Calculated properties

formula & symmetry & method & width of the hyperbolic energy window [eV] & chroma √(a*² + b*²) & CIELAB L* & redness (a*) & b* & lowest of the three principal plasma energies [eV] \\
\hline
SrZnSb$_{2}$ & #129 & DFT-r2SCAN & 1.24 & 20 & 62 & 3 & -20 & 0.60 \\